Within r2SCAN, monoclinic SnGe₅S₂Te₄ (space group Cm) (+1% uniaxial strain parallel to [100]) is found to have an energy relative to the unstrained cell of 0.318 meV/atom and a uniaxial stress, positive in tension of 0.375 GPa. Within r2SCAN, rhombohedral FrKBr₂ (space group R3̄m) is found to have a density of 4.037 g/cm³, a mean distance to the nearest neighbour of 3.441 Å, a lattice constant a of 4.919 Å, a lattice constant c of 24.85 Å and a mean distance from the Br site to its 6 nearest neighbours of 3.522 Å. Within LAK, cubic Ru₄NiPd₃P₄ (space group P4̄3m) is found to have a calculated band gap of 0.00 eV. Within r2SCAN, cubic TaTi₃C₄ (space group Pm3̄m) is found to have a lattice constant a of 4.366 Å, a density of 7.436 g/cm³ and a mean distance to the nearest neighbour of 2.183 Å. CaPdO3 (space group P6322) was studied in r2SCAN, where its volume equals 13.6 Å³/atom. Within r2SCAN, rhombohedral Cd₃HgTe₄ (space group R3m) (remark: without LO-TO splitting) is found to have a highest zone-center phonon frequency of 154 cm-1. alpha-MoB was studied in rSCAN, where its density of states within about 0.2 eV of the Fermi level equals 0.314 states/eV per atom. Within HISS, trigonal Tl₂AgRhH₆ (space group P3̄m1) is found to have a lowest optical phonon at the zone centre (negative if imaginary) of -175.5 cm⁻¹. monoclinic AuAlSSe (space group Pm) was studied in vdW-DF-cx, where its calculated band gap equals 0.00 eV. Within optB88-vdW, tetragonal SrPtGa₂Si (space group I4mm) (lattice fixed to that of SrPtAl₂Si) is found to have a density of states within about 0.2 eV of the Fermi level of 0.389 states/eV per atom. Within DSH, NaLuO2 (space group P63/mmc) is found to have a calculated band gap of 7.02 eV. Within PBEsol, orthorhombic SrAuSi₃ (space group Fmm2) is found to have a volume of 19.0 Å³/atom.